{"formula": "4H-silicon carbide", "case": "Be_Si defect, 4H polytype, charge 0, spin 1, on the hexagonal site of Si, about Cs symmetry, nucleus: Si with 4 C at 1.87 to 1.90 Å, 1.87 Å from the atom with the most spin, mean of 2 alike, the higher in isotropic coupling's size of 2 such", "xc": "HSE06", "net spin within the atom's Voronoi cell [electrons]": 0.007, "spin-up minus spin-down s occupation in the atom's PAW sphere [electrons]": -0.003, "PAW-sphere p spin population of the atom [electrons]": -0.001, "d-orbital spin population in the atom's PAW sphere [electrons]": 0.009}
{"formula": "ferroelectric orthorhombic hafnia", "case": "Lu_Hf defect, charge +1, spin 1, about C1 symmetry, nucleus: Hf with 7 O at 2.05 to 2.21 Å, 2.16 Å from the atom with the most spin", "xc": "r²SCAN on HSE06 geometries", "remark": "a lower, rearranged state exists; the electron may be partly the host's own", "net spin within the atom's Voronoi cell [electrons]": -0.016}